Computed values

With TPSS, we obtain for trigonal Pb$_{2}$GeTe$_{3}$ (space group P3m1, trigonal) a calculated minimum direct band gap of 0.545 eV.